Calculated properties

EuCO2Cl [C2/m]; r²SCAN; EFG tensor eigenvalue Vzz for Eu: -4.78 ×10²¹ V/m²; (Vxx − Vyy)/Vzz at the Eu site: 0.48; Eu quadrupolar coupling constant CQ (absolute value): 104 MHz; highest Eu NQR frequency: 30.0 MHz; EFG tensor eigenvalue Vzz for C: 2.90 ×10²¹ V/m²; (Vxx − Vyy)/Vzz at the C site: 0.54
CsKAuF6 [Cm]; r²SCAN; mean Bader basin volume V_Bader of Cs: 31.0 Å^3; mean Bader basin volume V_Bader of K: 21.1 Å^3; mean Bader basin volume V_Bader of Au: 13.2 Å^3; mean Bader basin volume V_Bader of F: 15.4 Å^3
AgInGeS3 [Cmcm]; r²SCAN; electron density-of-states effective mass: 1.0 m_0; conduction-band effective DOS at 300 K: 2.7e+19 cm⁻³; energy distance from the lowest conduction band to the next: 0.11 eV; effective mass of holes: 0.61 m_0; m*_DOS,h: 1.3 m_0; effective valence band density of states (300 K): 3.6e+19 cm⁻³
C18H14BrNO2 [P-1]; r2SCAN+rVV10 shifted to the HSE06 gap; refractive index at 589 nm in a direction 27° from the a axis: 1.56; refractive index at 589 nm at 48° to the c axis: 2.08; refractive index at 589 nm at 42° to the c axis: 2.50
CuFe5(PO4)6 [R3]; r2SCAN+U; atomic volume: 11.8 Å³ per atom
NbSeS [P63mc]; r2SCAN+rVV10; conduction-band effective mass: 3.10 m_0
alpha-Cu2P2O7; r²SCAN; mh* (4° from a): 5.4 m_0; valence-band hole effective mass at an angle of 4° to the reciprocal axis c*: 36 m_0; m*h,b: 48 m_0
Y2ZnGa [P4/mmm]; r²SCAN; bulk elastic modulus: 69 GPa
ScRhCuAl [F-43m]; r²SCAN; ε2^inter(0.5 eV): 73; ε2^inter(0.75 eV): 50; ε2^inter(1 eV): 15; ε2^inter(1.25 eV): 13; ε2^inter(1.5 eV): 17; ε2^inter(2 eV): 7.5
NiRu2Rh2 [C2/c]; r²SCAN; Ni 3d contribution to N(EF) in states per eV per Ni atom: 1.31; Ru 4d contribution to N(EF) in states per eV per Ru atom: 1.05; Rh 4d contribution to N(EF) in states per eV per Rh atom: 0.98
K3OsO4(OH)2 [P21/m]; r²SCAN; occupation n_3p per K atom: 6.0; potassium 3p band centre (filled states only, valence band top at zero): -13.14 eV; occupation n_5d per Os atom: 4.8; osmium 5d band centre (filled states only, valence band top at zero): -6.29 eV; occupation n_2p per O atom: 4.9; oxygen 2p band centre (filled states only, valence band top at zero): -3.61 eV
La2Sc2Ge2N [I4/mmm]; r²SCAN (remark: metallic, and in good metals electrons carry most of the heat); carrier thermal conductivity at 300 K according to the Wiedemann–Franz law: 4.3 W/(m K); K/G: 1.45; longitudinal speed of sound: 5.34 km s⁻¹; transverse sound velocity: 3.20 km s⁻¹; average sound velocity: 3.54 km s⁻¹; Debye temperature θD: 376 K; κ_min: 0.83 W/(m K)
TaNi12Ga3 [P4/mmm]; r²SCAN; product of resistivity and electron mean free path along the least favourable axis: 43.7 ×10⁻¹⁶ Ω m²; spin polarisation of the current: 9 %
LaCoP [P63/mmc]; r²SCAN; La 5d contribution to N(EF) in states per eV per La atom: 0.49; La 4f contribution to N(EF) in states per eV per La atom: 0.069; Co 3d contribution to N(EF) in states per eV per Co atom: 0.98; P 3p contribution to N(EF) in states per eV per P atom: 0.25
Cs2KScAs2 [Ibam]; r2SCAN+rVV10; enthalpy of formation: -0.91 eV atom⁻¹
SrAl2O4 [Pnma]; r2SCAN + spin-orbit coupling; magnitude of the valence-band spin splitting: 0.00 meV; k-linear spin-splitting coefficient of the valence band: 0.00 eV Å; conduction-band spin splitting: 0.00 meV; spin-splitting coefficient α for conduction electrons: 0.00 eV Å